Simulation summary

* W2Ru5Co (Amm2): MACE-MPA-0 (machine-learned potential) lowest q = 0 optical phonon frequency ν_opt (minus sign if imaginary) 87.17 1/cm
* Ba2UZnO6 (Fm-3m), +3% (001) biaxial strain: r²SCAN lowest q = 0 optical phonon frequency ν_opt (minus sign if imaginary) -61.38 1/cm, ε_∞ (isotropic average) 4.452, isotropically averaged refractive index n(λ → ∞) 2.110
* ZnHg4SeTe4 (Imm2): PET-OMAD-S (machine-learned potential) lowest q = 0 optical phonon frequency ν_opt (minus sign if imaginary) 12.17 1/cm
* ordered Si0.5Ge0.25Sn0.25 (Pmm2), +4.5% (001) biaxial strain: PBEsol lowest q = 0 optical phonon frequency ν_opt (minus sign if imaginary) 78.97 1/cm